We ran WC on the Co-Pt-Cu compound Co2Pt3Cu (P4/mmm) and found that its density of states within about 0.4 eV of the Fermi level is 1.000 states/eV per atom, its spin polarisation near the Fermi level is -46.29 % and its largest spin moment on one atom is 1.956 μB.
We ran r2SCAN on yttrium scandium copper silicide (YScCu2Si2) (Imm2) and found that its density of states within about 0.4 eV of the Fermi level is 0.401 states/eV per atom and its highest zone-centre vibration of the computed cell is 373.2 cm⁻¹.
We ran HSE06 on ZrSc2Pt3Pd3In3 (Imm2) (+2% biaxial strain in the (100) plane) and found that its density of states within about 0.4 eV of the Fermi level is 0.409 states/eV per atom, its energy relative to the unstrained cell is 9.353 meV/atom and its mean in-plane stress, positive in tension is 4.089 GPa.
We ran optB88-vdW on Nb6CN5 (Amm2) and found that its density of states within about 0.4 eV of the Fermi level is 0.135 states/eV per atom.
We ran PBEsol on the Hg-Pt-Sn compound Hg3PtSn8 (Pm-3m) (on the lattice of Zn3PtSn8) (remark: doubtful) and found that its density of states within about 0.4 eV of the Fermi level is 0.492 states/eV per atom.
When NbV3Au4 (I4/mmm) is calculated with PBEsol (remark: doubtful), the density of states within about 0.4 eV of the Fermi level is 1.052 states/eV per atom, the spin polarisation near the Fermi level is 6.11 %, the shear modulus (Hill average) is 64.71 GPa, the Young's modulus (Hill average) is 172.9 GPa, the highest zone-centre vibration of the computed cell is 222.1 cm⁻¹ and the largest spin moment on one atom is 1.355 μB.
When C14 ZrAl2 (P63/mmc) is calculated with r2SCAN, the density of states within about 0.4 eV of the Fermi level is 0.343 states/eV per atom.
We ran PBEsol on TiMoGeC3 (P3m1) and found that its density of states within about 0.4 eV of the Fermi level is 0.189 states/eV per atom, its shear modulus (Hill average) is 66.60 GPa, its Young's modulus (Hill average) is 178.7 GPa, its elastic constant C11 is 312.7 GPa, its elastic constant C12 is 170.7 GPa and its elastic constant C13 is 125.6 GPa.
When the Mg-In compound MgIn3 (Fmmm) is calculated with r2SCAN, the density of states within about 0.4 eV of the Fermi level is 0.383 states/eV per atom and the highest zone-centre vibration of the computed cell is 167.8 cm⁻¹.
We ran r²SCAN+SOC on titanium tungsten aluminum carbide (Ti3W3Al2C4) (P-3m1) and found that its density of states within about 0.4 eV of the Fermi level is 0.413 states/eV per atom.
When germanium phosphide (C2/m) is calculated with r²SCAN+rVV10, the density of states within about 0.4 eV of the Fermi level is 0.047 states/eV per atom.
When strontium iron lead oxide (Sr3Fe2PbO9) (P-3m1) is calculated with vdW-DF2, the density of states within about 0.4 eV of the Fermi level is 0.275 states/eV per atom, the spin polarisation near the Fermi level is -30.81 % and the largest spin moment on one atom is 2.985 μB.
We ran r2SCAN on zirconium niobium vanadium germanide (Zr3NbV4Ge4) (I4mm) and found that its density of states within about 0.4 eV of the Fermi level is 0.463 states/eV per atom.
We ran HSE03 on V2MoCr (Immm) and found that its density of states within about 0.4 eV of the Fermi level is 0.791 states/eV per atom.
We ran PBEsol on cobalt niobium oxide (Co3Nb2O8) (P-1) (remark: doubtful: two programs disagree under PBEsol) and found that its density of states within about 0.4 eV of the Fermi level is 0.525 states/eV per atom.
We ran HSEsol on the La-Y-Au-Hg compound La5YAu4Hg2 (I4mm) and found that its density of states within about 0.4 eV of the Fermi level is 0.686 states/eV per atom.
When the Pt-Pd-Mg compound Pt2Pd2Mg (Immm) is calculated with optB88-vdW, the density of states within about 0.4 eV of the Fermi level is 0.956 states/eV per atom.
When cobalt iridium nickel silicide (CoIr2NiSi2) (I-4) is calculated with PBEsol, the density of states within about 0.4 eV of the Fermi level is 0.803 states/eV per atom, the shear modulus (Hill average) is 69.62 GPa, the Young's modulus (Hill average) is 189.7 GPa, the highest zone-centre vibration of the computed cell is 466.0 cm⁻¹, the energy of mixing from Ir3NiSi2 and Co3NiSi2 in the P-4m2 structure is 20.36 meV/atom and the Poisson's ratio (Hill average) is 0.362.
We ran LAK on the Pt-Ag compound PtAg3 (Pm-3m) and found that its density of states within about 0.4 eV of the Fermi level is 0.251 states/eV per atom.
When iridium tungsten oxide (Ir3WO8) (Immm) is calculated with TM, the density of states within about 0.4 eV of the Fermi level is 0.434 states/eV per atom, the spin polarisation near the Fermi level is -0.34 % and the largest spin moment on one atom is 0.169 μB.
When magnesium lanthanum nitride (MgLa2N2) (Fmmm) is calculated with WC, the density of states within about 0.4 eV of the Fermi level is 0.366 states/eV per atom.
When titanium cobalt sulfide (TiCo5S6) (P-31m) is calculated with PBEsol+SOC, the density of states within about 0.4 eV of the Fermi level is 0.882 states/eV per atom.
We ran HSE06 on Ti4Rh3Au5 (C2/m) and found that its density of states within about 0.4 eV of the Fermi level is 0.633 states/eV per atom, its highest zone-centre vibration of the computed cell is 264.3 cm⁻¹ and its energy of mixing from TiRh2 and TiAu2 in the Cmmm structure is 43.67 meV/atom.
We ran PBEsol on In6Sb3Te2Se (C2/m) and found that its density of states within about 0.4 eV of the Fermi level is 0.372 states/eV per atom.
When HfZr3GeSi (C2) is calculated with SG4, the density of states within about 0.4 eV of the Fermi level is 0.561 states/eV per atom and the energy of mixing from Hf4GeSi and Zr4GeSi in the I422 structure is 1.200 meV/atom.
When silver indium tin antimonide (Ag4In3SnSb4) (Pm) is calculated with optB88-vdW (remark: doubtful: the k-mesh, or the interpolation on it, may be too coarse), the density of states within about 0.4 eV of the Fermi level is 0.402 states/eV per atom.
When zirconium titanium tantalum silicide (Zr3TiTa4Si4) (Amm2) is calculated with r²SCAN+SOC, the density of states within about 0.4 eV of the Fermi level is 0.501 states/eV per atom.
We ran r2SCAN on Ta4GeP3 (C2) and found that its density of states within about 0.4 eV of the Fermi level is 0.438 states/eV per atom and its highest zone-centre vibration of the computed cell is 402.1 cm⁻¹.
We ran r²SCAN+D3(BJ) on yttrium aluminum hafnium nitride (Y3AlHf2N4) (Cm) and found that its density of states within about 0.4 eV of the Fermi level is 0.405 states/eV per atom, its highest zone-centre vibration of the computed cell is 585.0 cm⁻¹ and its energy of mixing from Al2HfN2 and Y2HfN2 in the R-3m structure is 24.07 meV/atom.
When CsCl-type YAg is calculated with LDA, the density of states within about 0.4 eV of the Fermi level is 0.831 states/eV per atom.
When Pt3Se4S4 (R3) is calculated with M11-L, the density of states within about 0.4 eV of the Fermi level is 0.498 states/eV per atom.
We ran rev-vdW-DF2 on strontium palladium platinum phosphide (Sr2PdPtP2) (Pc) and found that its density of states within about 0.4 eV of the Fermi level is 0.432 states/eV per atom.